DFT results

At the Boltzmann equation in r²SCAN level, BeGeP2 [P-4m2] shows a Wigner coherence term as a fraction of the total lattice thermal conductivity at room temperature (r2SCAN, Boltzmann transport) of 0.05 %, a r2SCAN Boltzmann-transport lattice thermal conductivity anisotropy (highest/lowest direction) at room temperature of 1.64, a lattice thermal conductivity along the least conductive direction at room temperature (BTE, r2SCAN) of 59.07 W/(m·K), a mean relative phonon linewidth at room temperature (BTE, r2SCAN) of 0.22 % and an average κL (r2SCAN, 300 K) of 84.2 W/(m·K). According to r²SCAN+rVV10, CsTaI6 [C2/c] has a theoretical density of 5.52 g/cc, a ΔE vs. competing phases of -30 meV/atom and a cohesive energy Ec of 3.11 eV per atom.